Simulation summary

| Formula | Symmetry | Functional | Remark | Magnetic moment per atom [Bohr magnetons per atom] |
|---|---|---|---|---|
| Cd4Ge3Se10 | C2, No. 5 | r2SCAN+rVV10 | - | 0.00 |
| RhOF | Pna21, No. 33 | r2SCAN | - | 0.00 |
| LaPd3Al2 | P6/mmm, No. 191 | r2SCAN | - | 0.00 |
| KFe(CN)3 | Fm-3m, No. 225 | r2SCAN+rVV10 | - | 0.00 |
| Pd2Pb2Ge | I4/mmm | r2SCAN+rVV10 | - | 0.00 |
| LaZrN2 | P4/nmm, No. 129 | r2SCAN | - | 0.00 |
| Ba2OTe | R-3m, No. 166 | r2SCAN+rVV10 | - | 0.00 |
| ReAlSi | Cmcm, No. 63 | r2SCAN | - | 0.00 |
| Pb3TiO6 | R3, No. 146 | r2SCAN+rVV10 | - | 0.00 |
| Ba2Au | P-3m1, No. 164 | PBE | - | 0.00 |
| Rh5AuZn4 | P4/mmm, No. 123 | r2SCAN | - | 0.00 |
| ThIr | Pm-3m, No. 221 | PBE | - | 0.00 |
| ilmenite-type CuVO3 | R-3, No. 148 | r2SCAN+U | - | 0.00 |
| TbCoGa5 | P4/mmm, No. 123 | r2SCAN | 4f moments left out | 0.00 |
| Sr3GaAlAs4 | C2 | r2SCAN+rVV10 | - | 0.00 |
| iron disilicide | Cmcm, No. 63 | r2SCAN | - | 0.00 |
| LaHoAl4 | P6/mmm, No. 191 | r2SCAN | 4f moments left out | 0.00 |
| Y2Ni2I | R-3m | r2SCAN+rVV10 | - | 0.00 |
| CsSb4O6Cl | P6/mmm, No. 191 | optB86b-vdW | - | 0.00 |
| AuNbS2 | P-6m2, No. 187 | PBE | - | 0.00 |
| KSrP | Pnma, No. 62 | r2SCAN+rVV10 | - | 0.00 |
| ordered Cs0.5Na0.5Pd2As2 | Amm2, No. 38 | r2SCAN | - | 0.00 |
| RbIr2Si2 | I4/mmm | r2SCAN | - | 0.00 |
| CsBaRh4Ge4 | P4/mmm, No. 123 | r2SCAN | - | 0.00 |
| Y3Sc3CoNi2 | P-62m | r2SCAN | the magnetic order is undecided | 0.07 |
| Y2Fe2Br | P-6m2, No. 187 | r2SCAN | the magnetic order is undecided | 0.00 |
| B2 ScZn | Pm-3m | PBE | - | 0.00 |
| BaIr2Sn2 | I4/mmm, No. 139 | PBE | - | 0.00 |
| Cs6Zn2O5 | Cm, No. 8 | r2SCAN | - | 0.00 |
| Zn3S2Cl2 | Pmmm, No. 47 | r2SCAN | - | 0.00 |
| Sc3BBi | Pm-3m, No. 221 | r2SCAN+rVV10 | - | 0.00 |
| PbCdI3 | P-3m1, No. 164 | r2SCAN+rVV10 | - | 0.00 |